DFT results

Within LAK on r²SCAN geometries, an O atom (bonded to 1 Ga and 2 Zn; 3.20 Å from the defect) at an O vacancy holding two H (charge +2; as one H on metal and a hydroxyl; the missing O was bonded to 1 Ga and 2 Zn; nearest metals Ga at 2.1 Å, Zn at 2.2 Å, Zn at 2.5 Å, Zn at 3.3 Å and Ga at 3.9 Å) in amorphous InGaZnO4 with a low mass density of 5.53 g cm⁻³ (remark: such values missed their lab check; a learned potential made the glass) is found to have a ¹⁷O quadrupolar coupling constant C_Q of 4.90 MHz.